{"compound": "interstitial O near the interface of amorphous Al2O3 on amorphous In3GaZn2O8", "system": "2.7 Å into the amorphous In3GaZn2O8 from interface 1, bonded to 1 In + 1 O + 1 Zn at charge +1, bonded to 2 Ga + 1 In at charge -2", "method": "TASK", "remark": "one site in one model; shallow levels aren't counted; the defect moves or rebonds away from this site; its depth differs with its charge", "stable defect charge at EF − EV = 0, with EV that of a-In3GaZn2O8 [e]": 1, "q at EF = E_CBM of amorphous In3GaZn2O8 [e]": -2}